DFT results

With HSE06, we obtain for the (010) face of In5P2Sb3 (No. 71) (5.8 Å film) a work function of 4.86 eV.

With HSE06, we obtain for the (010) surface of Sc5ZrSb6 (C2/m) (6.1 Å film) a calculated band gap of 0.00 eV.

Calculations on NiGeP3 (No. 9) with HSE06 (remark: doubtful: it includes the strain energy of another functional's geometry) yield an energy of formation of -0.22 eV per atom.

Calculations on strontium substituting for calcium (14-fold site) in Ca5As3 (No. 193) (1 in 20) with r²SCAN yield a density of states within about 0.4 eV of the Fermi level of 0.231 states/eV per atom.

Calculations on the (100) face of Mo6Ti (No. 69) (6.3 Å film) with HSE06 yield a work function of 3.66 eV.

With r²SCAN, we obtain for SnTl2O3 (No. 62) a lattice constant a of 10.27 Å, a lattice constant b of 3.247 Å and a lattice constant c of 12.61 Å.

Calculations on P substituting for Se in Ni3InSnSe2 (R-3m) (1 in 8) with r²SCAN yield a substitution energy of -0.04 eV.

Calculations on Si substituting for Al (site 3 of 7) in CuAl3 (P-3m1) (2.08% Si) with BEEF-vdW yield a density of states within about 0.4 eV of the Fermi level of 0.358 states/eV per atom.

Calculations on phosphorus substituting for carbon in Cr2C (No. 166) (25% P) with AM05 yield a density of states within about 0.4 eV of the Fermi level of 0.826 states/eV per atom.

With r2SCAN+D3(BJ)-ATM, we obtain for the (110) surface of SrCaAg2 (P4/mmm) (10.6 Å film) a density of states within about 0.2 eV of the Fermi level of 0.719 states/eV per atom.

With SevenNet-l3i5 (machine-learned potential), we obtain for lanthanum substituting for hafnium in TiHf3S8 (No. 166) (1 in 12) (remark: doubtful: it includes the strain energy of another functional's geometry) a substitution energy of 0.79 eV.

With BEEF-vdW, we obtain for the (11-20) face of AlIn4N3P2 (No. 160) (3.7 Å film) an ionization potential of 5.37 eV.

With HSE06, we obtain for Zr substituting for Ti in CrTi2Ge2 (P4/mbm) (1 in 12) a substitution energy of -0.12 eV.

Calculations on Sn substituting for In in Mg2Pd9In (P4/mmm) (1 in 4) with HSE06 yield a substitution energy of -0.26 eV.

Calculations on nitrogen substituting for selenium (site 2 of 2) in Cd3SSe2 (No. 157) (25% N) with r²SCAN yield a lattice constant a of 7.121 Å, a lattice constant c of 6.884 Å, a mean distance from the doped site to its 4 nearest neighbours of 2.177 Å and a change in volume per atom of -9.349 %.

Calculations on a neutral arsenic-on-boron antisite (site 2 of 4) in Al3InB4As8 (No. 8) (48-atom cell, from the pure elements) with PET-OMat-S (machine-learned potential) yield a defect formation energy of 0.55 eV.